First-principles data

Within HSE06 hybrid DFT, ZnPt(CN)4 (space group P42/mcm) is found to have a computed least direct gap of 5.52 eV.